{"compound": "SrPd2Sb", "space_group": "Pnma", "system": "(100) surface, 11.6 Å film", "method": "DFT-HSE06", "E_vac − EF [eV]": 4.14}